Simulation summary

With DFT-PBEsol, we obtain for a sheet of GeSe (+2.25% uniaxial strain along a shortest lattice vector) an E_strain of 2.413 meV/atom and a 2D uniaxial stress σ (positive in tension) of 0.887 N/m.
With PET-OMat-S (machine-learned potential), we obtain for GeSi5N8 (I-4) (+3% biaxial strain in the (100) plane) an E_strain of 20.27 meV/atom and a half-trace of the in-plane stress tensor (compression negative) of 10.52 GPa.
With MACE-MPA-0 (machine-learned potential), we obtain for Cd6S5Se (P3m1) (+1.6% biaxial strain in the (10-10) plane) an E_strain of 2.919 meV/atom and a half-trace of the in-plane stress tensor (compression negative) of 1.087 GPa.
Calculations on perovskite potassium nickel trifluoride (Pm-3m) (-0.8% biaxial strain in the (001) plane) with DFT-PBEsol (remark: doubtful) yield an E_strain of 1.217 meV/atom and a half-trace of the in-plane stress tensor (compression negative) of -1.452 GPa.
Calculations on the magnesium zinc oxide MgZn7O8 (P3m1) (-3% biaxial strain in the (0001) plane, other dimensions held) with DFT-PBEsol (remark: doubtful) yield an E_strain of 23.59 meV/atom.
With SevenNet-0 (machine-learned potential), we obtain for W2GeSi3 (C2/m) (+0.5% uniaxial strain along [100]) an E_strain of 0.181 meV/atom and a stress along the uniaxial loading direction (positive for tension) of 0.886 GPa.
With rev-vdW-DF2, we obtain for Sn4S2SeTe (Pm) (-1.5% biaxial strain in the (001) plane, other dimensions held) an E_strain of 3.600 meV/atom and a half-trace of the in-plane stress tensor (compression negative) of -1.387 GPa.
With LDA (VWN), we obtain for the zirconium nitride Zr3N (R-3c) (-2.25% biaxial strain in the (0001) plane, other dimensions held) (remark: doubtful: it includes the strain energy of another functional's geometry) an E_strain of 2.440 meV/atom.
With PET-MAD-S 1.6 (machine-learned potential), we obtain for SnSi2Ge3 (Cc) (-0.75% biaxial strain in the (001) plane) an E_strain of 1.190 meV/atom and a half-trace of the in-plane stress tensor (compression negative) of -1.126 GPa.
Calculations on rock-salt AgCl (Fm-3m) (+4.5% shear strain between [001] and [110]) with r2SCAN+rVV10 yield an E_strain of 0.590 meV/atom and a tangential stress of 0.201 GPa.
Calculations on HfTi3Si4 (Pm) (+3% biaxial strain in the (001) plane, other dimensions held) with PET-MAD-S 1.6 (machine-learned potential) yield an E_strain of 28.17 meV/atom and a half-trace of the in-plane stress tensor (compression negative) of 9.226 GPa.
With DFT-PBEsol, we obtain for ZrTi3O8 (C222) (+3% uniaxial strain along [001], other dimensions held) an E_strain of 9.079 meV/atom and a stress along the uniaxial loading direction (positive for tension) of 8.309 GPa.
Calculations on zinc-blende AlP (F-43m) (+1.6% biaxial strain in the (111) plane, other dimensions held) with MACE-MPA-0 (machine-learned potential) yield an E_strain of 7.515 meV/atom and a half-trace of the in-plane stress tensor (compression negative) of 3.525 GPa.
With EAM (force field), we obtain for the Ti-Ta-Al compound Ti2TaAl3 (Pmmm) (+3% biaxial strain in the (100) plane, other dimensions held) (remark: doubtful: it relaxed to a cell whose proportions differ from the given one's by over 8%) an E_strain of 17.83 meV/atom and a half-trace of the in-plane stress tensor (compression negative) of 4.963 GPa.
With PET-OMat-S (machine-learned potential), we obtain for W2Pb6O10Br3Cl (Amm2) (-1% uniaxial strain along [001]) an E_strain of 0.246 meV/atom and a stress along the uniaxial loading direction (positive for tension) of -0.427 GPa.
Calculations on rock-salt NaF (Fm-3m) (+2% biaxial strain in the (111) plane, other dimensions held) with PET-OMat-S+D3(BJ) (machine-learned potential) yield an E_strain of 3.392 meV/atom and a half-trace of the in-plane stress tensor (compression negative) of 2.140 GPa.